solid C8H24O12Si8 (SMILES C[Si]12O[Si]3(C)O[Si]4(C)O[Si](C)(O1)O[Si]1(C)O[Si](C)(O2)O[Si](C)(O3)O[Si](C)(O4)O1), molecular crystal, sp. gr. R-3, Z(primitive) = 1 by rev-vdW-DF2 -> mean Si-O bond length 1.641 angstrom, mean Si-C bond length 1.843 angstrom, minimum intermolecular Si–H distance 3.09 angstrom, minimum intermolecular Si–C distance 3.87 angstrom, minimum intermolecular O–H distance 2.67 angstrom